With DFT-LDA, we obtain for a neutral Te vacancy in a sheet of CuTe (32-atom cell) (remark: doubtful) an E_vac − EF of 4.8 eV.